DFT results

We ran DFT (PBEsol) on V_Nb^{×} (next to 1 Cu and 13 Nb) in Nb3Cu (P4/nmm) (32-atom cell, Cu-rich) and found that its defect formation energy is 3.1 eV.
We ran DFT (PBEsol) on a neutral Si vacancy in CaLa2Si2 (P4/mbm) (30-atom cell) and found that its density of states within about 0.4 eV of the Fermi level is 0.626 states/eV per atom.